1. hcp Y, (0001) facet: r²SCAN (remark: on (0001)) r2SCAN activation energy for dissociation of adsorbed N2 0.08 eV, r2SCAN dissociative adsorption energy of N2 (adjacent fragments) -6.38 eV
2. YRhCd2 in Cmcm, (010) facet: r²SCAN (remark: on (010), next to Cd, Rh and Y) r2SCAN activation energy for dissociation of adsorbed N2 1.07 eV, DFT-r2SCAN reaction barrier for N2 dissociation starting from the free molecule and clean surface 0.66 eV, r2SCAN dissociative adsorption energy of N2 (adjacent fragments) -0.32 eV, N2 dissociation TS energy (r2SCAN) 0.663 eV
3. SrPt5 in P6/mmm, (10-10) facet: r²SCAN (remark: on the SrPt side of (10−10), next to Pt and Sr) r2SCAN activation energy for dissociation of adsorbed N2 3.21 eV, DFT-r2SCAN reaction barrier for N2 dissociation starting from the free molecule and clean surface 1.94 eV, r2SCAN dissociative adsorption energy of N2 (adjacent fragments) 1.65 eV, N2 dissociation TS energy (r2SCAN) 1.937 eV
4. Ba2PtAu in Amm2, (001) surface: r²SCAN (remark: on the second side of (001), next to Ba and Pt) r2SCAN activation energy for dissociation of adsorbed N2 2.51 eV, DFT-r2SCAN reaction barrier for N2 dissociation starting from the free molecule and clean surface 2.34 eV, r2SCAN dissociative adsorption energy of N2 (adjacent fragments) 1.38 eV, N2 dissociation TS energy (r2SCAN) 2.336 eV
5. η-Fe5Si3, (0001) facet: r²SCAN (remark: on (0001), next to Fe and Si) r2SCAN activation energy for dissociation of adsorbed N2 2.33 eV, DFT-r2SCAN reaction barrier for N2 dissociation starting from the free molecule and clean surface 1.49 eV, N2 dissociation TS energy (r2SCAN) 1.492 eV
6. Nb5Os in Cmmm, (001) facet: r²SCAN (remark: on the Nb side of (001), next to Nb) r2SCAN activation energy for dissociation of adsorbed N2 1.03 eV, r2SCAN dissociative adsorption energy of N2 (adjacent fragments) -4.62 eV, N2 dissociation TS energy (r2SCAN) -1.701 eV
7. HoRh4Si2 in Pnma, (410) surface: r²SCAN (remark: on (410), next to Ho and Rh) r2SCAN activation energy for dissociation of adsorbed N2 2.21 eV, DFT-r2SCAN reaction barrier for N2 dissociation starting from the free molecule and clean surface 1.21 eV, r2SCAN dissociative adsorption energy of N2 (adjacent fragments) -0.17 eV, N2 dissociation TS energy (r2SCAN) 1.208 eV
8. Ru5ZnSn4 in P4/mmm, (110) facet: r²SCAN (remark: on (110), next to Ru and Zn) r2SCAN activation energy for dissociation of adsorbed N2 2.66 eV, DFT-r2SCAN reaction barrier for N2 dissociation starting from the free molecule and clean surface 1.71 eV, N2 dissociation TS energy (r2SCAN) 1.714 eV